Simulation summary

We ran HSE06 ΔSCF on r²SCAN+rVV10 geometries on a Cl atom (in C2H5Cl2HfO2; bonded to Hf; one of 2 alike) of the adsorbed product of the step O-HfCl3* + glycol → O-HfCl2(OCH2CH2OH)* + HCl (earlier: HfCl4 binds at O-H and loses Cl as HCl) on (101) face of alpha-cristobalite SiO$_{2}$ carrying 4.9 hydroxyls per square nanometre as single silanols (θ = 0.61 nm⁻²) (remark: not checked against measurements; the product may have lower forms) and found that its Cl 2p3/2 core-level shift with respect to Hf-bound Cl in gaseous HfCl$_{4}$ is -1.51 eV.